compound, symmetry, system, functional, remark, result, observed
FeTe, Fm-3m, -, LDA, not the ground state, "near-Fermi-level density of states (DOS, window half-width ≈ 0.2 eV) 2.111 states/eV per atom; Fermi-surface average of v_F 2.307 10⁵ m/s; spin polarization near the Fermi level -77.91 %; highest spin magnetic moment among all atomic sites 2.801 μ_B", "FeTe (P4/nmm): ordered moment = 2.3 μB (for Fe, approximate)"
In3Ga2Al2P7 (indium gallium aluminum phosphide), "R3m, no. 160", -, LDA, -, a-axis lattice constant 3.955 Å; unit-cell edge length c 68.03 Å; ρ 4.079 g cm⁻³; average nearest-neighbor distance 2.380 Å; minimum first-shell distance around Al 2.340 Å; longest Al–neighbour distance in the first coordination sphere 2.398 Å, -
PbFe2HfO6 (lead iron hafnium oxide), "R3, no. 146", -, TPSS, doubtful: it includes the strain energy of another functional's geometry, formation energy from the elements -1.86 eV/atom, -
ordered Ge0.5Si0.5O2, "Cmmm, no. 65", -, LDA+U, -, volume 8.4 Å³/atom, -
NbW3S8 (niobium tungsten sulfide), "Pmm2, no. 25", -, LDA, -, "near-Fermi-level density of states (DOS, window half-width ≈ 0.4 eV) 0.233 states/eV per atom", -
InCuO (indium copper oxide), "Aem2, no. 39", -1% axial strain in the [100] direction, PBEsol, doubtful, uniaxial tensile stress (negative in compression) -0.114 GPa, -
HfZrI8, P2, -, PET-MAD-S 1.6+D3(BJ) (machine-learned potential), -, lowest zone-center optical phonon frequency (negative if imaginary) 28.45 cm-1, -
WReS2Se2, "P-6m2, no. 187", -, PBE+D3(BJ), -, net magnetization 0.08 μB/atom, -
B2 IrAl, Pm-3m, -1% uniaxial strain along [111], r2SCAN, -, calculated electronic band gap 0.00 eV, -
ZrTaNbVC4, "R3m, no. 160", biaxially strained by +3% in the (0001) plane, PET-OMat-S (machine-learned potential), -, volume 11.6 Å³/atom, -
ZrNb2TaSi8, C222, +2.4% biaxial strain in the (001) plane, r2SCAN, -, longest Zr–neighbour distance in the first coordination sphere 3.321 Å; strain along the (001) plane normal -1.182 %, -
SnSi2, I4/mmm, -, PET-OMat-S (machine-learned potential), -, volume 19.8 Å³/atom, -